HSE run on Al3 La4 Ni1 (space group Pmm2) finished: lowest zone-center optical phonon frequency (negative if imaginary) = -34.68 cm^-1
PET-MAD-S 1.6 (machine-learned potential) run on Ti2V2C3N (space group Cmmm) finished: lowest zone-center optical phonon frequency (negative if imaginary) = 158.7 cm^-1
HSE run on ordered Ba₀.₅Sr₀.₅AgZn (space group P3̄m1) finished: lowest zone-center optical phonon frequency (negative if imaginary) = 58.48 cm^-1
MACE-MPA-0 (machine-learned potential) run on HfZr3CN2 (space group Imm2) finished: lowest zone-center optical phonon frequency (negative if imaginary) = 133.1 cm^-1